crystal, space group, theory, result
tetragonal HgLi2Cl4, "P-42m, #111", DFT-r2SCAN, r2SCAN gap without SOC 3.22 eV
tetragonal Ag4MgSr2Ge3, "P-4m2, #115", DFT-r2SCAN, stiffness matrix element C11 103 GPa; stiffness matrix element C12 27.8 GPa; stiffness matrix element C13 51.4 GPa; stiffness matrix element C33 91.9 GPa; stiffness matrix element C44 25.5 GPa; stiffness matrix element C66 23.1 GPa
tetragonal FeCu2Br4, "I-42m, #121", r²SCAN+U+rVV10 shifted to the HSE06 gap, n_o(589 nm) 2.14; refractive index at 589 nm for light polarized along c 2.01
triclinic CrZnLa2O6, "P-1, #2", r²SCAN+U, stiffness matrix element C44 67.3 GPa; stiffness matrix element C55 77.2 GPa; stiffness matrix element C66 75.7 GPa; stiffness matrix element C14 17.2 GPa; stiffness matrix element C15 -26.3 GPa; stiffness matrix element C16 0.8 GPa
Ba3Pt4Ge4, Immm, DFT-r2SCAN, N(E_F) 0.50 per eV per atom
monoclinic MoWC, "P2_1/c, #14", DFT-r2SCAN, absorptive part ε_2 of the interband dielectric function averaged from 800 to 2500 nm 53
tetragonal Fe2LaBa2O7, "I4/mmm, #139", r²SCAN+U, visible light transmittance of a 10 nm film 84 %; hyperbolic bandwidth 0.39 eV; absorptive part ε_2 of the interband dielectric function averaged from 800 to 2500 nm 3.7
orthorhombic GaInCa2Se5, "Cmc2_1, #36", DFT-HSE06, computed E_g 2.0 eV
orthorhombic Zn4Ni4Y3, "Immm, #71", DFT-r2SCAN, hyperbolic bandwidth 0.00 eV; absorptive part ε_2 of the interband dielectric function averaged from 800 to 2500 nm 52
tetragonal Cs2GeBr5F, "I4mm, #107", r²SCAN+rVV10, first-neighbor distance r(Ge–F) 1.79 Å; first-neighbor distance r(Ge–Br) 2.50 Å; first-neighbor distance r(Cs–Br) 3.71 Å
ZrCu5, F-43m, DFT-r2SCAN, interband part of Im ε(ω) at a photon energy of 0.5 eV 54; interband part of Im ε(ω) at a photon energy of 0.75 eV 64; interband part of Im ε(ω) at a photon energy of 1 eV 42; interband part of Im ε(ω) at a photon energy of 1.25 eV 34; interband part of Im ε(ω) at a photon energy of 1.5 eV 36; interband part of Im ε(ω) at a photon energy of 2 eV 25
orthorhombic TaIr2Si, "Cmcm, #63", DFT-r2SCAN, per-atom electron population of the occupied Ir(5d) states 8.0; occupied Ir 5d band center relative to the Fermi level -3.83 eV; per-atom electron population of the occupied Ta(5d) states 3.9; occupied Ta 5d band center relative to the Fermi level -3.36 eV; per-atom electron population of the occupied Si(3p) states 2.9; occupied Si 3p band center relative to the Fermi level -5.48 eV
Sc4RuRh, P4/mmm, DFT-r2SCAN, reflectance (λ = 450 nm) 38 %; reflectance (λ = 550 nm) 41 %; reflectance (λ = 633 nm) 48 %; reflectance (λ = 650 nm) 50 %
rhombohedral PuTl6O12, "R-3, #148", DFT-r2SCAN, Tl 6s contribution to N(E_F) in states per eV per Tl atom 0.077; Tl 6p contribution to N(E_F) in states per eV per Tl atom 0.018; Pu 6d contribution to N(E_F) in states per eV per Pu atom 0.003; Pu 5f contribution to N(E_F) in states per eV per Pu atom 0.34; O 2p contribution to N(E_F) in states per eV per O atom 0.040
Ra2CaPuO6, C2/m, DFT-HSE06, computed E_g 2.7 eV
rhombohedral PdBi2CaO6, "R3, #146", DFT-r2SCAN, stiffness matrix element C15 -18.0 GPa